Computed values

Formula	Symmetry	System	Method	Remark	Result
amorphous In-Ga oxide (In:Ga = 2:1)	-	Ga atom (bonded to 4 O; to 5 O without the defect; 2.30 Å from the defect) at an O vacancy holding one H (charge +1; as H on metal; the missing O was bonded to 2 In and 2 Ga; nearest metals Ga at 1.8 Å, In at 2.2 Å, Ga at 2.3 Å, In at 2.4 Å and Ga at 3.4 Å)	LAK on r²SCAN geometries	such values missed their lab check; a learned potential made the glass; the structure isn't a minimum in HSE06	NQCC C_Q for Ga-71 37.2 MHz
Ge(111) surface whose outermost atoms are each bonded to one terminal H	-	ordered monolayer of the alkene C8H8 (Ge-H* + R-CH=CH2 → Ge-CH2CH2R*, R = phenyl), molecular coverage 3.61 nm⁻², 2 per periodic cell	rev-vdW-DF2	not checked against measurements	ΔE_rxn per molecule (vs uncoated surface + gas, negative if favourable) -1.54 eV; areal reaction energy ΔE/A (uncoated surface and gas as reference, ΔE < 0 favorable) -5.6 eV/nm²
α-quartz SiO₂(101̄0) with a vicinal silanol density of 7.6 nm⁻²	-	etch step (*O)3SiF + HCl(g) → (*O)2SiClF + *OH (HCl breaking the Si-O back bond), simulation cell of 1.31 nm²	r²SCAN+rVV10	this method missed its lab check on barriers	reaction barrier measured from the adsorbed initial state 2.03 eV; relative TS energy (separated reactants = 0) 1.50 eV; Ea (reverse) 1.32 eV
Pd2Si	P-62m	Nb migration by the interstitial mechanism	optB86b-vdW on r²SCAN geometries	not checked against measurements; a lower, disordered structure isn't counted	migration barrier Em (∥ [001]) 2.33 eV; migration energy for three-dimensional diffusion 3.24 eV; formation energy of the highest transition state for Nb migration, referenced to bulk Nb 3.71 eV
a-HfO₂ (6.7 F/nm²)	-	surface O atom (bonded to 2 Hf, and to O of the adsorbate; 2.3 Å below the adsorbate-free surface's top heavy atom) beside adsorbed atomic O, surface concentration Γ = 0.84 nm⁻²	r²SCAN on r²SCAN+rVV10 geometries	one small patch, and a learned potential made the glass; the surface is metastable, as it has a lower form; a bond of the surface opens	ground-state Bader charge of O -0.66 e
single F-for-O substitution in a low-density model of amorphous InGaZnO₄ at 5.24 g/cm³	-	O site originally coordinated by two Zn at 1.99 and 2.00 Å and two In at 2.05 and 2.16 Å	DFT-HSE06	a learned potential made the glass; not checked against measurements; one site in one model; one of its charges may have a lower form; the ion has left its site, so it's more like an interstitial near a neutral vacancy; includes a lasting rearrangement of the glass	transition level (+1/-1) below Ec -0.52 eV
wurtzite AlN	-	defect pair of a Be atom occupying an Al lattice site and a Ti atom occupying an Al lattice site, charge 0, atom: Be with 4 N at 1.80 to 1.93 Å, part of the defect	r²SCAN ΔSCF	such values missed their lab check, which had only other elements	Be 1s XPS chemical shift vs. Be on the Al site (q = -1) 0.68 eV
freestanding Hf₀.₅Zr₀.₅O₂ membrane with (101) faces and 8 cation layers, derived from the polar oIII polymorph (Pca2_1)	-	spontaneous polarization along c, Hf/Zr/Hf/Zr plane sequence, top and bottom surfaces each with 3 NH₃ added per 37 Å²	LDA on r²SCAN+rVV10 geometries	not checked against measurements; it may have no barrier to the lower form; some molecules are loosely bound and turn easily; sensitive to the arrangement of H; only metastable	E_vac(P+ face) − E_vac(P− face) -0.94 eV